DFT results

Task: estimate the DFT-HSE06 result for orthorhombic Cd3ZnTe2S2 [Pmm2].
Answer: highest zone-centre vibration of the computed cell 274.5 cm⁻¹ and energy of mixing from Cd3ZnS4 and Cd3ZnTe4 in the Pmm2 structure 42.39 meV/atom

Q: What does r²SCAN+D3(BJ)-ATM+SOC give for orthorhombic CsMgAgS2 [Cmme]?
A: The volume is 27 Å³/atom.